First-principles data

Compound; Symmetry; Case; Functional; Volume [Å³ per atom]
PbSnSr2O6; P4/mmm, tetragonal; under an applied pressure of 6 GPa; SevenNet-l3i5 (machine-learned potential); 14.2
CsGeBr2I; Amm2, orthorhombic; -; DFT-PBEsol; 35.9